DFT results

Formula	Symmetry	Case	Method	Mean transverse strain ε_trans [%]
LuTi2Ga4	I4/mmm	[001] axis strained uniaxially by +3.6%	r²SCAN	-0.736
chalcopyrite-type CuPN2	-	[001] axis strained uniaxially by -1.2%	r²SCAN	0.471
Sr2ScO3Cl	P4/nmm	[110] axis strained uniaxially by -3%	r²SCAN	0.812
Sc2InGaN4	P3m1	[0001] axis strained uniaxially by +0.8%	r²SCAN	-0.266
ScRhAu2	P4/mmm	[110] axis strained uniaxially by -1.5%	r²SCAN	0.595
Ba3Sc2Cu2O5S2	I4/mmm	[001] axis strained uniaxially by -2.25%	r²SCAN	0.551
chalcopyrite copper indium diselenide	-	[110] axis strained uniaxially by +0.8%	r²SCAN	-0.256
Ba4Ge3O10	I4/mmm	[110] axis strained uniaxially by -1.5%	HSE06	0.323
Mg2CdZnO4	P-4m2	[001] axis strained uniaxially by -0.5%	r²SCAN	0.219
wurtzite boron arsenide	-	[0001] axis strained uniaxially by -1.5%	r²SCAN	0.091
Co2PtPdSi2	P4mm	+2.25% uniaxial strain along [110]	r²SCAN	-0.604
ordered Sr0.25Ca0.75S	P4/mmm	[110] axis strained uniaxially by -0.75%	r²SCAN	0.109
magnesium sulphate	I-4	[001] axis strained uniaxially by -1%	HSE06	0.385
InSnSb	P63mc	[0001] axis strained uniaxially by +1.2%	r²SCAN	-0.362
Na2GeMoN4	I-4	[001] axis strained uniaxially by +1.6%	r²SCAN	-0.568
AlSCl	P3m1	[1-100] axis strained uniaxially by +1.5%	HSE06+D3	-0.341
Cs2PtF4Cl2	I4/mmm	[001] axis strained uniaxially by +2%	r²SCAN	-0.241
Mg2CuGaSe4	I-42m	+1.6% uniaxial strain along [110]	r²SCAN	-0.486
Co4Ga3Ge	P4/mmm	[110] axis strained uniaxially by +0.5%	r²SCAN	-0.157
wurtzite boron phosphide	-	[11-20] axis strained uniaxially by +1%	r²SCAN	-0.082
2H-tungsten telluride	P63/mmc	[0001] axis strained uniaxially by +1%	r2SCAN+rVV10	-0.062
wurtzite CdSe	P63mc	-1.5% uniaxial strain along [11-20]	r²SCAN	0.530
AlBAs2	P-4m2	[001] axis strained uniaxially by +0.8%	r²SCAN	-0.219
Ba3SrNb2O9	P-3m1	+1% uniaxial strain along [11-20]	r²SCAN	-0.349
ordered PtSe1.5Te0.5	P3m1	[1-100] axis strained uniaxially by +1%	r2SCAN+D3(BJ)	-0.473
Pb3Sn3S2Se4	P-3m1	[1-100] axis strained uniaxially by +2.25%	r²SCAN	-0.675
Eu2O2Se	P-3m1	[11-20] axis strained uniaxially by -3%	PBEsol	1.067
ScAl2CNO	R-3m	[11-20] axis strained uniaxially by +3%	r²SCAN	-0.702
CaLa2Ga3	P4/mmm	[001] axis strained uniaxially by -2.4%	r²SCAN	0.930
InScAl3N5	R3m	-1.2% uniaxial strain along [0001]	r²SCAN	0.271
BeCdGe2As4	I-4	[001] axis strained uniaxially by -2%	HSE06	0.647
Fr4Na4Te3Se	I4mm	+3% uniaxial strain along [110]	HSE06	-0.770